formula; space group; theory; result
Sc-Mn-Fe compound Sc₂MnFe₃; No. 194; r²SCAN with spin–orbit coupling; "magnetic anisotropy constant 0.42 MJ/m³; magnetic anisotropy energy 0.059 meV per magnetic atom"
ordered VBr₁.₅Cl₀.₅; No. 12; r²SCAN with spin–orbit coupling; "magnetic anisotropy constant 0.021 MJ/m³; magnetic anisotropy energy 0.0097 meV per magnetic atom"
Mn-Co compound MnCo₄; No. 87; r²SCAN with spin–orbit coupling; "magnetic anisotropy constant -0.19 MJ/m³; magnetic anisotropy energy -0.013 meV per magnetic atom"
Y-Mg-Co compound YMg₄Co; No. 51; r²SCAN with spin–orbit coupling; "magnetic anisotropy constant 0.069 MJ/m³; magnetic anisotropy energy 0.056 meV per magnetic atom"
Fe-Ru-Rh compound FeRuRh₆; No. 123; r²SCAN with spin–orbit coupling; "magnetic anisotropy constant 0.31 MJ/m³; magnetic anisotropy energy 0.21 meV per magnetic atom"
Mn₆ZnP₄ (manganese zinc phosphide); No. 187; r²SCAN with spin–orbit coupling; "magnetic anisotropy constant 0.24 MJ/m³; magnetic anisotropy energy 0.036 meV per magnetic atom"
VMnNi14; P4/mmm; r²SCAN with spin–orbit coupling; "magnetic anisotropy constant 0.66 MJ/m³; magnetic anisotropy energy 0.051 meV per magnetic atom; magnetic anisotropy field 2.3 T; magnetic hardness parameter 1.24; bound on the energy product 107 kJ/m³"
Fe₂Co₅AlB₂ (iron cobalt aluminum boride); No. 127; r²SCAN with spin–orbit coupling; "magnetic anisotropy constant 0.42 MJ/m³; magnetic anisotropy energy 0.038 meV per magnetic atom; magnetic anisotropy field 0.87 T; magnetic hardness parameter 0.60; bound on the energy product 298 kJ/m³"
Na₃Cr₂TiTe₆ (sodium chromium titanium telluride); No. 12; r²SCAN with spin–orbit coupling; "magnetic anisotropy constant 0.70 MJ/m³; magnetic anisotropy energy 0.46 meV per magnetic atom; magnetic anisotropy field 6.8 T; magnetic hardness parameter 3.62; bound on the energy product 13 kJ/m³"
Ti-Nb-Co compound Ti₃Nb₂Co₂; No. 12; r²SCAN with spin–orbit coupling; "magnetic anisotropy constant 0.029 MJ/m³; magnetic anisotropy energy 0.0096 meV per magnetic atom"
TiNi₄P₂ (titanium nickel phosphide); No. 136; r²SCAN with spin–orbit coupling; "magnetic anisotropy constant -0.069 MJ/m³; magnetic anisotropy energy -0.035 meV per magnetic atom"
Nb-Mn-Ni compound NbMn₂Ni₉; No. 123; r²SCAN with spin–orbit coupling; "magnetic anisotropy constant -0.14 MJ/m³; magnetic anisotropy energy -0.021 meV per magnetic atom"
Mg-Fe-Ir compound MgFeIr₂; No. 123; r²SCAN with spin–orbit coupling; "magnetic anisotropy constant 0.70 MJ/m³; magnetic anisotropy energy 0.25 meV per magnetic atom"
Ca₂MnIr₃Si₄ (calcium manganese iridium silicide); No. 115; r²SCAN with spin–orbit coupling; "magnetic anisotropy constant 0.46 MJ/m³; magnetic anisotropy energy 0.48 meV per magnetic atom"
Zr2CoH5; P4/ncc; r²SCAN with spin–orbit coupling; "magnetic anisotropy constant 0.077 MJ/m³; magnetic anisotropy energy 0.032 meV per magnetic atom; magnetic anisotropy field 0.85 T"
Fe-Co compound Fe₅Co₃; No. 71; r²SCAN with spin–orbit coupling; "magnetic anisotropy constant 0.030 MJ/m³; magnetic anisotropy energy 0.0022 meV per magnetic atom"